| formula | space group | theory | result |
|---|---|---|---|
| LaFeSi | Pnma | r²SCAN | magnetization M 0.00 Bohr magnetons per atom |
| SrHgCd2F8 | Pmmm | r²SCAN | average QTAIM atomic volume of Sr 15.7 Å^3; average QTAIM atomic volume of Hg 17.3 Å^3; average QTAIM atomic volume of Cd 14.0 Å^3; average QTAIM atomic volume of F 13.4 Å^3 |
| Li2Fe2SiO6 | C222 | r2SCAN+U | spacing between the uppermost valence band and the next one of like spin 0.07 eV |
| Li3CoFeO5 | C2/m | HSE06 | calculated E_g (direct) 1.75 eV |